Simulation summary

r2SCAN with half a core hole predicts that an O atom (neighbours Ga at 1.84 Å (which has 4 O), In at 2.12 Å (4 O), In at 2.16 Å (5 O)) in amorphous InGaZnO4 (cooled at 270 K/ps) (defect-free, quenched sample 7, 1 eV broadening, energy scale calibrated to ZnO's measured peak) (remark: such values missed their lab check; a learned potential made the glass) has an O K-edge XANES onset energy at σ = 0.25 Mb of 531.74 eV, an intensity-weighted mean energy of the O K-edge absorption (528–548 eV) of 538.58 eV, an O K-edge XAS peak position (1st of 5 peaks) of 534.1 eV, an energy of the 2nd of 5 maxima in the oxygen K-edge X-ray absorption spectrum of 535.7 eV, an energy of the 3rd of 5 peaks in the O K-edge XAS spectrum of 537.3 eV and an O K-edge XAS peak position (4th of 5 peaks) of 540.1 eV.
r2SCAN with a full core hole predicts that an O atom (neighbours In at 2.11 Å (which has 5 O), In at 2.14 Å (5 O), In at 2.16 Å (6 O), Zn at 2.39 Å (5 O)) in amorphous indium-zinc oxide (2:1 In:Zn) (no defects, quench #7, broadening = 1 eV, energy calibrated to expt. ZnO peak) (remark: such values missed their lab check; a learned potential made the glass) has an O K-edge XANES onset energy at σ = 0.25 Mb of 531.37 eV, an intensity-weighted mean energy of the O K-edge absorption (528–548 eV) of 538.29 eV, an O K-edge XAS peak position (1st of 3 peaks) of 533.1 eV, an energy of the 2nd of 3 maxima in the oxygen K-edge X-ray absorption spectrum of 537.2 eV and an energy of the 3rd of 3 peaks in the O K-edge XAS spectrum of 539.8 eV.
r2SCAN with a full core hole gives an O atom (neighbours In at 2.10 Å (which has 5 O), In at 2.12 Å (5 O), In at 2.18 Å (6 O), In at 2.54 Å (6 O)) in amorphous In-Zn oxide (In:Zn = 5:1) (defect-free, quenched sample 4, 1 eV broadening, energy scale calibrated to ZnO's measured peak) (remark: such values missed their lab check; a learned potential made the glass) an O K-edge XANES onset energy at σ = 0.25 Mb of 531.39 eV, an intensity-weighted mean energy of the O K-edge absorption (528–548 eV) of 538.26 eV, an O K-edge XAS peak position (1st of 3 peaks) of 533.3 eV, an energy of the 2nd of 3 maxima in the oxygen K-edge X-ray absorption spectrum of 537.2 eV and an energy of the 3rd of 3 peaks in the O K-edge XAS spectrum of 538.9 eV.
r2SCAN with half a core hole gives an O atom (neighbours Ga at 1.82 Å (which has 4 O), Zn at 2.00 Å (4 O), In at 2.12 Å (6 O)) in amorphous multicomponent oxide with In, Ga and Zn cations in a mole ratio of 1:4:1 (no defects, quench #6, broadening = 1 eV, energy calibrated to expt. ZnO peak) (remark: such values missed their lab check; a learned potential made the glass) an O K-edge XANES onset energy at σ = 0.25 Mb of 531.46 eV, an intensity-weighted mean energy of the O K-edge absorption (528–548 eV) of 538.89 eV, an O K-edge XAS peak position (1st of 5 peaks) of 534.4 eV, an energy of the 2nd of 5 maxima in the oxygen K-edge X-ray absorption spectrum of 538.1 eV, an energy of the 3rd of 5 peaks in the O K-edge XAS spectrum of 540.2 eV and an O K-edge XAS peak position (4th of 5 peaks) of 542.7 eV.
LAK with a full core hole on r2SCAN geometries predicts that the mean spectrum of 8 random O atoms in amorphous indium-gallium oxide (1:2 In:Ga) (no defects, quench #1, broadening = 1 eV, energy calibrated to expt. ZnO peak) (remark: such values missed their lab check; a learned potential made the glass) has an O K-edge XANES onset energy at σ = 0.25 Mb of 532.34 eV, an intensity-weighted mean energy of the O K-edge absorption (528–548 eV) of 538.55 eV and a position of the only O K-edge absorption peak of 534.0 eV.
r2SCAN with half a core hole predicts that an O atom (neighbours Ga at 1.85 Å (which has 4 O), Ga at 1.93 Å (5 O), Ga at 1.96 Å (5 O)) in amorphous In-Ga oxide (In:Ga = 1:5) (defect-free, quenched sample 1, 1 eV broadening, energy scale calibrated to ZnO's measured peak) (remark: such values missed their lab check; a learned potential made the glass) has an O K-edge XANES onset energy at σ = 0.25 Mb of 532.85 eV, an intensity-weighted mean energy of the O K-edge absorption (528–548 eV) of 539.51 eV, an O K-edge XAS peak position (1st of 3 peaks) of 534.6 eV, an energy of the 2nd of 3 maxima in the oxygen K-edge X-ray absorption spectrum of 541.9 eV and an energy of the 3rd of 3 peaks in the O K-edge XAS spectrum of 544.1 eV.
r2SCAN with a full core hole predicts that an O atom (neighbours Ga at 1.88 Å (which has 4 O), Zn at 1.95 Å (4 O), In at 2.16 Å (6 O)) in amorphous In-Ga-Zn oxide (In:Ga:Zn = 1:1:4) (defect-free, quenched sample 6, 1 eV broadening, energy scale calibrated to ZnO's measured peak) (remark: such values missed their lab check; a learned potential made the glass) has an O K-edge XANES onset energy at σ = 0.25 Mb of 531.82 eV, an intensity-weighted mean energy of the O K-edge absorption (528–548 eV) of 538.42 eV, an O K-edge XAS peak position (1st of 2 peaks) of 533.5 eV and an energy of the 2nd of 2 maxima in the oxygen K-edge X-ray absorption spectrum of 538.1 eV.
LAK with a full core hole on r2SCAN geometries gives an O atom (neighbours Zn at 1.99 Å (which has 4 O), Zn at 2.01 Å (4 O), Zn at 2.01 Å (4 O), In at 2.08 Å (4 O); 2.63 Å from the defect) at an O vacancy (charge 0; the missing O was bonded to 2 In and 1 Zn; nearest metals In at 1.6 Å, Zn at 1.6 Å, In at 2.1 Å, Zn at 2.9 Å and Zn at 3.2 Å) in amorphous indium-zinc oxide (1:2 In:Zn) (convolved with a 1 eV broadening function, energies calibrated on the observed peak of ZnO) (remark: such values missed their lab check; a learned potential made the glass) an O K-edge XANES onset energy at σ = 0.25 Mb of 531.15 eV, an intensity-weighted mean energy of the O K-edge absorption (528–548 eV) of 538.41 eV, an O K-edge XAS peak position (1st of 2 peaks) of 535.7 eV and an energy of the 2nd of 2 maxima in the oxygen K-edge X-ray absorption spectrum of 537.2 eV.
r2SCAN with a full core hole predicts that an O atom (neighbours Ga at 2.00 Å (which has 6 O), In at 2.09 Å (6 O), In at 2.14 Å (6 O), In at 2.24 Å (6 O)) in amorphous indium-gallium oxide (2:1 In:Ga) (no defects, quench #3, broadening = 1 eV, energy calibrated to expt. ZnO peak) (remark: such values missed their lab check; a learned potential made the glass) has an O K-edge XANES onset energy at σ = 0.25 Mb of 532.03 eV, an intensity-weighted mean energy of the O K-edge absorption (528–548 eV) of 538.75 eV, an O K-edge XAS peak position (1st of 2 peaks) of 533.7 eV and an energy of the 2nd of 2 maxima in the oxygen K-edge X-ray absorption spectrum of 540.8 eV.
r2SCAN with a full core hole predicts that an O atom (neighbours Ga at 1.96 Å (which has 4 O), Ga at 2.00 Å (4 O), In at 2.15 Å (5 O), In at 2.23 Å (6 O); 2.98 Å from the defect) at an O vacancy (charge +2; the missing O was bonded to 1 In and 2 Ga; nearest metals In at 2.2 Å, Ga at 2.4 Å, Ga at 2.8 Å, In at 2.9 Å and In at 3.4 Å) in amorphous indium-gallium oxide (1:1 In:Ga) (convolved with a 1 eV broadening function, energies calibrated on the observed peak of ZnO) (remark: such values missed their lab check; a learned potential made the glass; includes a lasting rearrangement of the glass) has an O K-edge XANES onset energy at σ = 0.25 Mb of 532.67 eV, an intensity-weighted mean energy of the O K-edge absorption (528–548 eV) of 538.54 eV, an O K-edge XAS peak position (1st of 2 peaks) of 534.2 eV and an energy of the 2nd of 2 maxima in the oxygen K-edge X-ray absorption spectrum of 539.8 eV.
r2SCAN with half a core hole predicts that an O atom (neighbours Zn at 1.91 Å (which has 3 O), Zn at 1.93 Å (4 O), Zn at 2.02 Å (4 O), Zn at 2.03 Å (4 O)) in amorphous indium-zinc oxide (1:5 In:Zn) (no defects, quench #4, broadening = 1 eV, energy calibrated to expt. ZnO peak) (remark: such values missed their lab check; a learned potential made the glass) has an O K-edge XANES onset energy at σ = 0.25 Mb of 531.77 eV, an intensity-weighted mean energy of the O K-edge absorption (528–548 eV) of 539.02 eV, an O K-edge XAS peak position (1st of 2 peaks) of 534.6 eV and an energy of the 2nd of 2 maxima in the oxygen K-edge X-ray absorption spectrum of 538.3 eV.
r2SCAN with a full core hole predicts that an O atom (neighbours Ga at 1.85 Å (which has 4 O), Ga at 1.86 Å (4 O), Zn at 2.00 Å (4 O); 3.36 Å from the defect) at an O vacancy (charge +2; the missing O was bonded to 2 Ga and 1 Zn; nearest metals Zn at 2.1 Å, Ga at 2.3 Å, Ga at 2.9 Å, Ga at 3.0 Å and Zn at 3.7 Å) in amorphous In-Ga-Zn oxide (In:Ga:Zn = 1:2:1) (1 eV broadening, energy scale calibrated to ZnO's measured peak) (remark: such values missed their lab check; a learned potential made the glass) has an O K-edge XANES onset energy at σ = 0.25 Mb of 532.45 eV, an intensity-weighted mean energy of the O K-edge absorption (528–548 eV) of 538.69 eV, an O K-edge XAS peak position (1st of 3 peaks) of 534.9 eV, an energy of the 2nd of 3 maxima in the oxygen K-edge X-ray absorption spectrum of 538.1 eV and an energy of the 3rd of 3 peaks in the O K-edge XAS spectrum of 543.9 eV.
LAK with a full core hole on r2SCAN geometries predicts that an O atom (neighbours Ga at 1.83 Å (which has 4 O), Zn at 2.00 Å (4 O), Zn at 2.04 Å (4 O), In at 2.22 Å (5 O)) in amorphous multicomponent oxide with In, Ga and Zn cations in a mole ratio of 2:1:1 (no defects, quench #7, broadening = 1 eV, energy calibrated to expt. ZnO peak) (remark: such values missed their lab check; a learned potential made the glass) has an O K-edge XANES onset energy at σ = 0.25 Mb of 532.45 eV, an intensity-weighted mean energy of the O K-edge absorption (528–548 eV) of 538.74 eV, an O K-edge XAS peak position (1st of 3 peaks) of 534.0 eV, an energy of the 2nd of 3 maxima in the oxygen K-edge X-ray absorption spectrum of 537.3 eV and an energy of the 3rd of 3 peaks in the O K-edge XAS spectrum of 541.4 eV.